Calculated properties

crystal  symmetry  functional  result
MgCd2Te3  C2  HSE  calculated min. direct gap 1.596 eV
Pd6Pt  C2/m  MACE-MPA-0 (machine-learned potential)  bulk modulus K 159 GPa